At the DFT (r2SCAN) level, Ir-site Y in IrO₂ (P4₂/mnm, no. 136) shows a Bader charge of Y of 2.27 e, a magnetic moment of Y of 0 μB, a relaxation volume of 10.7 Å³ and a shortest Y-O distance of 2.12 Å. At the DFT (r2SCAN) level, an added Y atom (bonded to 7 O at 2.14 to 2.48 Å; 2.9 Å into the monoclinic ZrO2(010) from the electrode's outer plane) at Y on Zr's site (2.9 Å into the monoclinic ZrO2(010) from the electrode's outer plane) in a stack of TiN(001)/monoclinic ZrO₂(010)/TiN(001) capacitor with excess oxygen (5.5 atoms/nm²) (remark: one small model of the interface) shows a Bader charge of Y (ground state) of 2.25 e and a gain of electrons on the atom with a core hole (in the bands within about 1 eV of the Fermi level) of 0.17. According to DFT (r2SCAN), Y_i in amorphous Ru₅₀Ti₅₀ (atom relaxed after insertion at the largest voids, unweighted mean over sites) (remark: a learned potential made the glass) has a Bader charge of Y (at rest) of 1.48 e, a Bader volume of Y (at rest) of 14.3 Å³, a magnetic moment of Y (at rest) of 0 μB and a distance from Y to its nearest atom (at rest) of 2.76 Å. According to DFT (r2SCAN), one Y interstitial in FSG (SiOF) with 7% F (q = +2, ensemble mean over amorphous models, lowest-energy site in each) (remark: the glass is a bond-switching model) has a Bader charge of Y of 1.76 e and a net spin moment of 1 μB.